First-principles data

Q: What does r²SCAN+rVV10 give for an N atom (bonded to 2 C and Zr; N-C 1.45 to 1.46 Å, N-Zr 2.08 Å) of intact adsorbed Zr(NEtMe)4 on clean Cu(111) (0.67 nm⁻² coverage)?
A: The height z (z = 0 at the top heavy atom of the adsorbate-free surface) is 5.0 Å.

Q: What does r²SCAN+rVV10 give for a C atom (in C2H5Al; bonded to 2 H, C and Al) of the adsorbed product of the step O-H* + O-AlEt2* → (O)2AlEt* + C2H6 (earlier: AlEt3 monomer binds at O-H and loses Et as C2H6) on hydroxyl-terminated α-Al2O3(0001) at a bridging OH coverage of 15.3 nm⁻² (0.73 nm⁻² coverage) (remark: the product may have lower forms)?
A: The height z (z = 0 at the top heavy atom of the adsorbate-free surface) is 2.6 Å.